Ba₂HgB₂O₆ (R-3m, rhombohedral) was studied in PBE, where its lattice parameter along the a axis equals 5.501 Å, its cell parameter along the c axis equals 18.33 Å, its volumetric mass density equals 6.146 g cm⁻³, its average nearest-neighbor distance equals 1.742 Å, its minimum first-shell distance around O equals 1.394 Å and its distance from oxygen to the furthest atom in its first coordination sphere equals 1.394 Å.
Within PBE, Hf₆TaCo₃C₈ (P6/mmm, hexagonal) is found to have a lattice parameter along the a axis of 8.195 Å and a cell parameter along the c axis of 3.383 Å.